Simulation summary

According to PBEsol, orthorhombic YGa2 in Cmcm (with the lattice vectors of YSn2) has a DOS near EF (about ±0.2 eV) of 0.802 states/eV per atom.